First-principles data

* CoWP2 (space group P6_3/mmc): r²SCAN flat-surface solar absorptance 50 %, localised surface plasmon Q factor (−ε1/ε2) for 633 nm light 0.00, reflectivity at 633 nm 49 %
* BeCN2 (space group Fmm2): r²SCAN formation enthalpy -0.47 eV atom⁻¹
* PtCoP (space group P4/nmm): r²SCAN total magnetic moment per atom 0.00 μB/atom
* Na2RbB3O6 (space group C2/c): r²SCAN formation enthalpy -2.40 eV atom⁻¹
* Cu2SrSiSe4 (space group I222): r²SCAN electron DOS mass 0.396 mₑ, electron effective mass in the lightest direction 0.318 mₑ, maximum directional electron effective mass 0.528 mₑ, CB to CB+1 separation ΔE at the CBM k-point 1.38 eV, density of states effective mass of holes mdh 0.44 mₑ, mh* along the lightest direction 0.301 mₑ
* Pt2PdS6 (space group P-3m1), temperature: 300: Boltzmann equation in r2SCAN+rVV10 direction-averaged lattice contribution to the thermal conductivity at room temperature from Boltzmann transport theory at the r2SCAN level 71.69 W m-1 K-1
* C11b Ni2Ta: GGA-PBE formation enthalpy -0.34 eV atom⁻¹
* hexagonal sodium antimonide (space group P6_3/mmc): r2SCAN with spin-orbit coupling Eg (r2SCAN+SOC) 0.85 eV, topologically nontrivial band gap (r2SCAN) 0.00 eV
* Y2IrH2 (space group I4/mmm): phonons alone in PBEsol, at 300 K electron MFP at room temperature 15.1 nm
* Mo3TiNa2O12 (space group R3): r2SCAN, at 0 K, by one route Ps 83.8 μC/cm²
* Rb2SnI6 (rubidium hexaiodostannate) (space group Fm-3m): r2SCAN+rVV10 formation enthalpy -1.00 eV atom⁻¹
* Mo2VP (space group I-42m): r²SCAN formation enthalpy -0.47 eV atom⁻¹